First-principles data

Calculations on the Mo 3d5/2 core level of WMoSe4 in P-6m2 with HSE06 yield a binding energy relative to the valence band maximum of 227.20 eV.